1. BaIrSn (space group C2/m): DFT (r2SCAN) resistivity times mean free path along worst axis 115 ×10⁻¹⁶ Ω m²
2. triclinic BaNb2F12 (space group P1, triclinic): DFT (r2SCAN) electron density of states mass 24 m_e, effective density of conduction states at 300 K 2.9e+21 per cm³, distance to the next conduction band 0.05 eV, hole mass 25 m_e, hole density of states mass 20 m_e, effective density of valence states at 300 K 2.2e+21 per cm³
3. hexagonal LaZnAl11O19 (space group P63mc, hexagonal): DFT (r2SCAN) mean Bader charge (La) 2.20 e, mean Bader charge (Zn) 1.33 e, mean Bader charge (Al) 2.58 e, mean Bader charge (O) -1.68 e
4. monoclinic (PH4)(HI2) (space group Cm, monoclinic): r2SCAN+rVV10 formation energy -0.07 eV/atom
5. La2SiBC (space group P21/m): DFT (r2SCAN) field gradient Vzz (C) -1.77 ×10²¹ V/m², field gradient's asymmetry (C) 0.74
6. C14H12CuN6O2S2 (space group P-1): r2SCAN+rVV10 site moments (Cu) 0.67 μB, site moments (O) 0.05 μB
7. KNaGa2I4 (space group P2/m): r2SCAN+rVV10 mean Bader basin volume (K) 21.4 Å³, mean Bader basin volume (Na) 10.9 Å³, mean Bader basin volume (Ga) 25.3 Å³, mean Bader basin volume (I) 52.6 Å³
8. triclinic K3AlP2 (space group P-1, triclinic): r2SCAN+rVV10 shear modulus 10.9 GPa, Young's modulus 28.1 GPa, Poisson ratio 0.29, density 1.98 g/cm³, hydrostatic bulk modulus 21.9 GPa, universal anisotropy index 0.78
9. FePt2 (space group C2/m): DFT (r2SCAN) states at Fermi level with spin-orbit coupling 0.51 per eV per atom, cohesive energy with spin-orbit coupling 5.21 eV/atom
10. hexagonal ZrRhAl (space group P-62m, hexagonal): DFT (r2SCAN) colour CIELAB (L*) 80, colour CIELAB (a*) -2, colour CIELAB (b*) 5, colour CIELAB (C*) 5
11. tetragonal Hf2Ni2Sb (space group P4/mbm, tetragonal): DFT (r2SCAN) absorption of a small sphere in water (400 to 700 nm) 14 μm²/μm³, absorption of a small sphere in water (700 to 1350 nm) 3.8 μm²/μm³
12. tetragonal Nb5Mo3 (space group P4/mmm, tetragonal): DFT (r2SCAN) interband ε2 (3 eV) 21, interband ε2 (5 eV) 21